Computed values

tungsten molybdenum nitride W₄MoN₅ (space group Cm, monoclinic), +1% uniaxial strain along [100]
functional: GGA-PBE
maximum distance from W to its first-shell neighbors: 2.238 angstrom
avg. transverse strain εT: -0.337 %

tungsten molybdenum nitride WMoN₂ (space group Imm2, orthorhombic), +2.4% biaxial strain in the (001) plane
functional: GGA-PBE
maximum distance from W to its first-shell neighbors: 2.230 angstrom
strain perpendicular to the (001) plane: -1.510 %

tungsten molybdenum carbide WMo₄C₅ (space group Amm2, orthorhombic), -0.8% biaxial strain in the (001) plane
functional: GGA-PBEsol
maximum distance from W to its first-shell neighbors: 2.174 angstrom
strain perpendicular to the (001) plane: 0.496 %

monoclinic WZnSr₂O₆, -1.5% uniaxial strain along [010]
functional: GGA-PBEsol
maximum distance from W to its first-shell neighbors: 1.927 angstrom
avg. transverse strain εT: 0.461 %